| formula | system | functional | remark | result |
|---|---|---|---|---|
| Si3N4 on the polar faces of GaN | N atom (bonded to 4 Ga at 1.93 to 1.97 Å; 3.2 Å from the defect's centre; 5.9 Å into the GaN from the interface at the N face (000-1) of GaN) at an N vacancy (charge -1; 6.0 Å into the GaN from the interface at the N face (000-1) of GaN) in a stack | r²SCAN ΔSCF on HSE06 geometries | atoms' shifts narrowly missed their lab check; one small model of the interface | N 1s core-level shift relative to the same atom in the defect-free structure -0.62 eV |
| rutile SnO2, clean (110) surface | ordered monolayer of the phosphonic acid C11H25O3P (R-PO(OH)2 → RPO3H* + H*, R = undecyl, H* on a surface anion), molecules packed at 2.33 per nm², 1 to a cell | optB88-vdW on rev-vdW-DF2 geometries | this kind of calculation missed its lab check; sensitive to the slab's thickness; such changes were mostly too negative; protons moved, so the layer isn't quite the equation's product | WF shift vs. uncoated substrate (flat-band vacuum-level step) -1.20 eV |